Calculated properties

DFT (PBE) gives orthorhombic B4LiNb in No. 47 a magnetic moment of 0.0 μB per atom.

DFT (r2SCAN) gives alpha-diantimony tritelluride (temperature: 600, doping: 20) a theoretical band gap with spin-orbit coupling, negative for an overlap of 0.13 eV.

r2SCAN+rVV10 predicts that PtP2H2 in P21/c (remark: without LO-TO splitting) has a highest zone-center phonon of 1977 cm⁻¹.

r2SCAN, of the electrons alone predicts that Bi2HgO4 in C2/m has a birefringence of 0.222 and a refractive index of 2.312.

DFT (r2SCAN) predicts that AuCu3-type In3Y has a resistivity at 300 K of a square wire 8 nm wide in r2SCAN of 28.7 μΩ cm.

DFT (PBEsol) predicts that tetragonal PPt3Y in No. 99 has a ratio of the highest to the lowest resistivity by direction of 1.20, a phonon-limited resistivity at 300 K along the best direction of 27.60 μΩ cm and a resistivity at 300 K of a square wire 8 nm wide of 41.1 μΩ cm.

r2SCAN+rVV10 gives monoclinic Cd9Cl2Te8 in No. 5 a volume of 34 Å³ per atom.

DFT (r2SCAN) gives trigonal potassium tellurate(IV) in No. 147 a theoretical least direct gap of 4.13 eV.

DFT (r2SCAN) gives cubic C4Hf3Ta in No. 221 a formation energy of -1.0 eV per atom.

DD-r2SCANH gives triclinic dimagnesium diborate a theoretical band gap of 9.5 eV.

Experiment gives PbI2 (hexagonal, P-3m1) a band gap of 2.32 eV (298 K). hybrid DFT (HSE06) predicts that orthorhombic plumbous iodide in No. 51 has a theoretical least direct gap of 2.61 eV.

r2SCAN+rVV10 gives hexagonal In2Sr in No. 194 a share of sunlight that a flat surface absorbs of 40 %, a plasmonic quality −ε1/ε2 at 1064 nm of 0.00, a reflectance at 1064 nm of 54 %, a transmittance of daylight through a film 10 nm thick of 14 %, a contrast of the reflectance between polarisations at 1064 nm of 5 points and a ratio of the second-greatest to the greatest of the three principal plasma energies of 1.

r2SCAN+rVV10 gives monoclinic GeNb2Te4 in No. 14 a volume of 27 Å³ per atom.

r2SCAN, of the electrons alone, at long wavelengths predicts that orthorhombic lithium magnesium orthophosphate in No. 33 has a birefringence of 0.012 and a refractive index of 1.526.

r2SCAN+rVV10 predicts that sophiite (Cl2O3SeZn2) has a formation energy of -1.3 eV per atom.

Experiment gives Na3PO4 (P-421c) a cohesive energy of 3550.7 kJ/mol, or 4.6 eV per atom (298 K). r2SCAN+rVV10 gives orthorhombic sodium orthophosphate in No. 31 a density of 2.54 g/cm³, an energy above competing phases of 22 meV/atom and a cohesive energy of 4.68 eV/atom.